First-principles data

Q: What does harmonic transition-state theory on optB88-vdW//rev-vdW-DF2 give for the reaction cyclo[CH2CH2CH2CHCHCH]* → chd* + H* on Si-terminated hexagonal MoSi2(10-11) (chd: 1,3-cyclohexadiene) (remark: the same calculation in rev-vdW-DF2 missed its lab check on barriers)?
A: The log10(kf/s⁻¹) at 200 °C is 3.2, the log10(kf/s⁻¹) at 300 °C is 4.8, the log10(kf/s⁻¹) at 400 °C is 5.9 and the log10 kb (s⁻¹ per site, unit coverages) at 300 °C is 3.2.

Task: estimate the DFT-PBEsol result for a cluster of 4 tungsten atoms on the bare (001) face of C54 TiSi₂ (minimum-energy configuration found, non-reacted with the surface) (remark: the same calculation in r2SCAN+rVV10 missed its lab check; rests on an intact structure that is metastable against reacting with the surface; the thin slab distorts; the surface is metastable, as it has a lower form).
Answer: energy gain per atom on clustering of isolated adatoms (positive if clustering is favorable) 1.37 eV, detachment energy of one atom to an isolated adatom 2.25 eV, formation energy per metal atom (reference: bulk metal) 1.76 eV, per-atom atomization energy of the supported cluster, to free atoms and the bare surface 7.39 eV and fragmentation energy, N → 2 + 2 atoms, both fragments adsorbed 2.71 eV

Q: What does DFT-r2SCAN give for MgZnO2 (Pmc21) with Sn on 3.12% of the Zn sites (6.6×10²⁰ cm⁻³) (ordered alloy, periodic array of neutral dopants, at the undoped r2SCAN lattice, site symmetry m) (remark: not checked against measurements)?
A: The ⟨dNN⟩ around Sn is 2.240 angstrom, the shortest nearest-neighbour bond length at the tin atom is 2.151 angstrom, the longest Sn nearest-neighbor bond length is 2.490 angstrom, the shift of Sn away from its nominal lattice site is 0.15 angstrom and the mean nearest-neighbour distance at the substitution site in the pristine host is 1.982 angstrom.

Q: What does DFT-HSE06 give for a Tc-on-Zn substitution in B4 ZnO (net magnetization 3 μB (q = +2), 4 μB (q = +1), metastable geometry for q = +2) (remark: such values missed their lab check)?
A: The structural relaxation energy of the q = +2 state from the atomic positions of the q = +1 state is 1.15 eV, the electron–phonon coupling strength (Huang–Rhys factor) in charge state +2, from the geometry of charge state +1 is 29, the effective vibrational energy ħΩ of the charge +2 state along the +2/+1 configuration coordinate is 36 meV, the effective vibrational energy ħΩ of the charge +1 state along the +2/+1 configuration coordinate is 33 meV and the emission bandwidth at 0 K for hole capture by a center of charge +1 is 0.47 eV.

Q: What does r2SCAN on HSE06 geometries give for the (C_N–Ca_Al) defect complex in wurtzite AlN [#186] (charge +1, spin 1/2, about Cs symmetry, nucleus: N with 3 Al at 1.90 to 1.94 Å and 1 Ca at 2.23 Å, with the most spin) (remark: this charge is never the stable one; in a test radical the isotropic part was over 25% off the all-electron value)?
A: The isotropic part of the nitrogen-14 hyperfine tensor is 40.2 MHz and the nitrogen-14 anisotropic hyperfine parameter (A∥ − a)/2 is 32.6 MHz.

Q: What does optB88-vdW on rev-vdW-DF2 geometries give for an ordered monolayer of the phosphonic acid C6H7O3P (R-PO(OH)2 → RPO3* + H2, R = phenyl) on bare Al(111) surface (remark: this kind of calculation missed its lab check; at one density or more, the molecules pull a cation off the surface, and may etch it)?
A: The grafting density giving the lowest per-molecule energy (of 3.63, 4.15 and 4.84) is 4.84 molecules/nm².

Task: estimate the rev-vdW-DF2 result for the sublimation 1/2 Mg2(C8H17N2)4(s) → MgC16H34N4(g) (C8H17N2 has SMILES CC[N-]C(C)=NC(C)(C)C) (molecular crystal, P21/c, Z = 4 (primitive cell), ordered model of the disordered structure) (remark: this method missed its lab check on differences between like compounds; this functional's sublimation energies depend on the pseudopotentials).
Answer: ΔE_sub (static, no vibrations) 145.0 kJ mol⁻¹ and enthalpy of sublimation at 298 K, estimated as the static sublimation energy minus 2RT 140.0 kJ mol⁻¹

Q: What does optB86b-vdW on r2SCAN geometries give for vacancy-mediated yttrium diffusion in Ti₂CN [#141] (alloy with ordered site occupancy, diffusing atom at a Ti lattice site, forming a pair with a missing Ti atom) (remark: not checked against measurements; activation energies built on it missed their lab check)?
A: The migration barrier in all three dimensions is 4.35 eV and the highest saddle-point energy for solute jumps, relative to the most stable solute–vacancy pair is 4.12 eV.

Task: estimate the DFT-r2SCAN result for one impact of a neutral 50 eV Ar atom on (0001) surface of α-quartz SiO₂ bearing 9.7 geminal silanols per nm² (incident along the normal, aimed at a point 0.1 Å from the highest Si atom, on a line that passes 1.36 Å from O at the top and 1.42 Å from O 0.2 Å below the top, slab at 0 K) (remark: not checked against measurements; one trajectory, not a mean).
Answer: net energy change of the relaxed slab plus any departed species at rest, relative to the pristine slab and the free projectile 4.33 eV

Q: What does BEEF-vdW on rev-vdW-DF2 geometries give for an ordered monolayer of the carboxylic acid C7H6O2 (R-COOH → RCOO* + ½ H2, R = phenyl) on bare Cu(110) surface (molecular coverage 3.72 nm⁻², 1 per periodic cell) (remark: not checked against measurements; a thicker slab binds a little more weakly)?
A: The average reaction energy per adsorbate (uncoated surface and gas as reference, negative = favourable) is -1.17 eV.

Q: What does r2SCAN+rVV10 give for the reaction Si-H + HBr → Si-Br + H2 of one molecule with one Si-H bond in hydrogenated amorphous silicon carbide (SiC:H) with 42% H (modelled as Si40C44H60) (at one 1.48 Å bond picked as typical, with the attacked Si bonded to 1 H, 1 C and 2 Si, and the leaving H to 1 Si) (remark: the glass is a bond-switching model; the highest of 2 saddles; includes a lasting rearrangement of the glass; a higher saddle may lie on the way)?
A: The ZPE of the transition state minus that of the free gas and the empty glass is 0.04 eV.

Task: estimate the G0W0@ωB97X-D3(BJ)//ωB97X-D3(BJ) result for gaseous SeOBr2 (name: dibromooxoselenium).
Answer: IE of occupied level 7, numbered from the top with degenerate levels merged 14.6 eV, IE of occupied level 8, numbered from the top with degenerate levels merged 15.1 eV and IE of occupied level 9, numbered from the top with degenerate levels merged 15.2 eV

Task: estimate the DFT (LDA) result for an anatase TiO₂ supercell of 12 formula units with 2 Ti replaced by Er and 1 O vacancy (most stable arrangement identified, P1 cell fully relaxed at 0 GPa, ideal anatase axis convention with a ≤ b) (remark: the same calculation in r2SCAN+rVV10 missed its lab check).
Answer: a-axis soft-mode contribution normalized to the a-axis ionic dielectric constant 0.10 and soft-mode fraction of the ionic dielectric tensor component ε_ion,cc 0.15

Q: What does RPBE//rev-vdW-DF2 give for the dissociation of adsorbed HCOOH to adsorbed HCOO and H on Rh(111) with 1.3 preadsorbed acetylacetonate ligands per nm² (1.57 nm² cell, acac: acetylacetonate) (remark: not checked against measurements)?
A: The reaction energy with each species adsorbed separately is -0.45 eV.

Q: What does DD-r2SCAN give for the (Cu_Ga–Ga_As) defect complex in zinc-blende GaAs (lowest-energy structure taken separately for each charge)?
A: The Ω_rel for q = -1 with EF at the valence-band maximum is -1.8 Å³, the ΔV_rel (q = -1, EF = EC) is -20.1 Å³, the (dE_f/dε_∥)_min over orientations, (001) biaxial strain, tension positive, q = -1, EF = E_VBM is -16 meV/%, the maximum dE_f/dε over defect orientations for biaxial tensile strain in the (001) plane, q = -1, EF at the VBM is 23 meV/%, the rate of change of the formation energy with uniaxial-stress tensile strain along [110], q = -1, Fermi energy at the valence band edge, lowest value over orientations is -67 meV/% and the strain coefficient of the formation energy (tension positive) for uniaxial loading along [110] with free lateral relaxation, most positive over orientations, charge -1, Fermi level at EV is 52 meV/%.

Q: What does binary-encounter-Bethe (BEB) theory on Hartree-Fock orbitals with an ωB97M-V threshold give for gaseous PCl2(NEtMe) (name: dichloro(ethylmethylamino)phosphine) (remark: this method missed its lab check)?
A: The maximum total electron-impact ionization cross section is 19.1 Å².

Q: What does r2SCAN+rVV10 give for a shorted capacitor of wurtzite Al0.67Sc0.33N (0001) on W(110) and under Al(111) (8 cation planes thick, ordered alloy with zigzag chains of the rarer cation, bcc W and fcc Al strained to fit the film, abrupt single-domain model, at the top electrode) (remark: this method missed its lab check; an electrode reconstructed; includes any change in the interface's bonding)?
A: The change in electron Schottky barrier height on polarization reversal (P away from minus toward the electrode) is -0.13 eV and the effective charge-screening length l_eff is -0.005 angstrom.

Task: estimate the CCSD(T)//ωB97X-D3(BJ) result for the gas-phase ligand exchange ZnCl₂ + (CH₃)₂NNH₂ → Zn(CH₃N(CH₃)NH)Cl + HCl.
Answer: ΔHr(T = 298 K) 97.9 kJ mol⁻¹

Q: What does r2SCAN+rVV10 give for one triplet O2 molecule in ZrSiO₄ (amorphous) (at rest in the deepest energy well of a single cell, centered 2.75 Å from the closest atom of the undisturbed matrix, with a closest O–O contact of 2.85 Å) (remark: a learned potential made the glass; the search can miss sites where the gas takes an electron or reacts)?
A: The harmonic wavenumber ν̃ of the highest-frequency guest mode in a rigid glass matrix is 1620 1/cm, the 2nd largest harmonic wavenumber of the guest species with the host immobilized is 160 1/cm, the harmonic vibrational frequency of the guest's 3rd highest mode with the glass atoms frozen is 140 1/cm, the 4th highest harmonic eigenfrequency of the guest with the glass immobilised is 90 1/cm, the 5th highest harmonic eigenfrequency of the guest with the glass immobilised is 80 1/cm and the 6th highest harmonic eigenfrequency of the guest with the glass immobilised is 70 1/cm.

Q: What does rev-vdW-DF2 give for the reaction ZrBr4* + Al* → ZrBr3* + AlBr* on Al-terminated D023-ZrAl3(110) (remark: this method missed its lab check; the saddle is only one stage's, and another may be higher; the barrier may be too low, as DFT didn't follow the whole path; DFT didn't follow the whole path)?
A: The E_act vs. separately adsorbed reactants is 0.91 eV.

Task: estimate the rev-vdW-DF2 result for the band of the W-C stretch of C bonded to O and W (2 modes per cell) at the reacting site after the step W(CO)6 → W(CO)5* + CO* on clean Ru(0001) surface (1.0 nm² per periodic cell) (remark: the product may have lower forms).
Answer: mean length of the bonds involved in the stretch 2.059 angstrom

Q: What does r2SCAN+rVV10 give for one H2 molecule in amorphous GeSe2 (at one cell's bottleneck, in a ring of 10 Ge and 10 Se atoms, centred 2.5 Å from the nearest atom of the undisturbed glass, closest contact H to Se 2.54 Å, at the transition state) (remark: a learned potential made the glass)?
A: The harmonic wavenumber ν̃ of the highest-frequency guest mode in a rigid glass matrix is 4280 1/cm, the 2nd largest harmonic wavenumber of the guest species with the host immobilized is 520 1/cm, the harmonic vibrational frequency of the guest's 3rd highest mode with the glass atoms frozen is 350 1/cm, the 4th highest harmonic eigenfrequency of the guest with the glass immobilised is 280 1/cm and the 5th highest harmonic eigenfrequency of the guest with the glass immobilised is 220 1/cm.

Q: What does r2SCAN with half a core hole give for an O atom (neighbours Ga at 2.03 Å (which has 5 O), In at 2.08 Å (4 O), In at 2.14 Å (6 O); 2.39 Å from the defect) at an O vacancy (charge +2; the missing O was bonded to 4 In; nearest metals In at 2.2 Å, In at 2.4 Å, In at 2.6 Å, In at 2.7 Å and In at 3.5 Å) in amorphous ternary oxide containing indium and gallium in a mole ratio of 2 to 1 (broadening width 1 eV, energies corrected to reproduce the experimental peak in ZnO) (remark: such values missed their lab check; a learned potential made the glass)?
A: The rising-edge energy at 0.25 Mb in the O K-edge absorption spectrum is 530.73 eV, the O K-edge XAS intensity-weighted average energy (IWAE, 528–548 eV) is 538.72 eV, the location of the 1st of 4 maxima in the O K-edge absorption cross-section is 532.2 eV, the energy of the 2nd of 4 peaks in the O K-edge XANES is 533.7 eV, the energy position of peak 3 of 4 in the O K-edge absorption spectrum is 541.1 eV and the energy of the 4th of 4 peaks in the oxygen K-edge X-ray absorption spectrum is 543.8 eV.

Task: estimate the PBE0-D3(BJ)/SMD//B3LYP-D4 result for the aqueous reaction with reactants NH₂OH and SiH(GeH₃)₃ and products Si(GeH₃)₃(ONH₂) and H₂ (un-ionized molecules at 1 M in pure water, without explicit solvation) (remark: checked against only a few measurements).
Answer: free-energy change ΔG from reactants to products at 25 °C -23.3 kJ mol⁻¹

Task: estimate the r2SCAN+rVV10//rev-vdW-DF2 result for the reaction 2 Ni(dmap)2(g) + 13 Al(CH3)2Cl(g) → Ni2Al3(s) + 7/2 Al(dmap)(CH3)2(g) + 1/2 Al(dmap)Cl2(g) + 6 Al(CH3)Cl2(g) + 13/2 C2H2(g) + 13 H2(g) (dmap: 1-dimethylamino-2-propoxide) (remark: this method missed its lab check, putting depositions too far uphill).
Answer: electronic energy change of the reaction, ΔE 12.08 eV, free energy of reaction, ΔGr, at 200 °C and a partial pressure of 1 bar for each gas 2.47 eV, free energy of reaction, ΔGr, at 300 °C and a partial pressure of 1 bar for each gas 0.97 eV and free energy of reaction, ΔGr, at 400 °C and a partial pressure of 1 bar for each gas -0.57 eV

Q: What does DFT-PBEsol give for rock salt ZnO with Ga on 4.17% of the cation sites and compensating vacancies on 2.08% of the cation sites (stress-free, one quasi-random Zn45Ga2O48 cell) (remark: the same calculation in HSE06 missed its lab check)?
A: The calculated electronic band gap (counting any defect levels) is 0.85 eV.

Q: What does r2SCAN ΔSCF on r2SCAN+rVV10 geometries give for a C atom (in C6H14NSi; bonded to H, N and 2 C; one of 2 alike) of reacted SiH3(NiPr2) (split into C6H14NSi (on Ta) and 3 × H (on Ta)) on clean Ta(110) surface (adsorbate coverage of 0.81 per nm²) (remark: its lab check passed, but had no case like this; other products may be lower; a charge-transfer final state, so the main line may lie higher)?
A: The C 1s core-level binding energy (CLBE, Fermi-level reference, aligned to one measured peak) is 285.29 eV.

Task: estimate the B3LYP-D4/C-PCM result for the second transition state in the aqueous cleavage of the Si-O bond of Si(OH)3-OH by F⁻ (6 further explicit waters, etchant at 1 mol/L, associative path; at this point: Si-O breaks and 2 H transfers).
Answer: distance between the central Si and the leaving O 2.118 angstrom and abs(ν_imag) 172 1/cm

Q: What does PBE0-D3(BJ)//ωB97X-D3(BJ) give for the gas-phase dissociative ionization e⁻ + As(NHMe)3 → As(NHMe)2 + NHMe⁺ (rearranged) + 2 e⁻ (remark: not checked against measurements)?
A: The thermodynamic threshold energy at 0 K is 8.73 eV.

Q: What does DFT-PBEsol give for Mg_4 cluster on the hydroxylated (1̄11) surface of monoclinic HfO₂ with 2.3 nm⁻² terminal OH and 2.3 nm⁻² bridging OH (no chemical reaction with the support) (remark: the same calculation in r2SCAN+rVV10 missed its lab check; may include a change of the surface itself)?
A: The energy of the heaped or upright form relative to the flat-lying form is 0.31 eV.

Q: What does DFT-HSE06 give for extra O atom at an interstitial site near the amorphous ZrO₂/amorphous Al₂O₃ interface (on the amorphous ZrO₂ side of interface 2 at 4.4 Å, 2 O + 1 Zr neighbours in the +2 state and 3 Zr in the -2 state) (remark: one site in one model; this method missed its lab check)?
A: The a_iso (17O, atom with the most spin, q = +1) is -44.5 MHz.

Task: estimate the r2SCAN ΔSCF on r2SCAN+rVV10 geometries result for a C atom (in C4H12N2Si; bonded to 3 H and N; one of 3 alike) of the adsorbed product of the step N-SiH(NMe2)2* + H → N-SiH(NMe2)(NMeCH2)* + H2 (earlier: SiH(NMe2)3 binds at N-H and loses NMe2 as HNMe2) on β-Si3N4(0001) with 6.0 NH2 and 6.0 NH per nm² (coverage 0.67 per nm²) (remark: not checked against measurements; the product may have lower forms).
Answer: C 1s binding energy shift with respect to C bound to 3 H and one N in gaseous tris(dimethylamino)silane -1.01 eV, ΔBE_initial(C 1s) vs. C bonded to 3 H and N in SiH(NMe2)3(g) -0.29 eV and final-state (screening) part of the C 1s shift relative to C bonded to 3 H and N in gaseous SiH(NMe2)3 -0.72 eV